First-principles data

ωB97X-D3(BJ) run on gaseous Pt(MeCp)Me2(NH2)⁻, doublet, rearranged, anion of: amidodimethyl(methylcyclopentadienyl)platinum finished: d_min(Pt–C) = 2.063 Å, Pt–N distance = 1.942 Å